Computed values

The (110) surface of La3Ni4Si2 (space group C2/m) (14.9 Å film) was studied in PBEsol, where its density of states N(E) averaged over approximately EF ± 0.2 eV equals 0.806 states/eV per atom.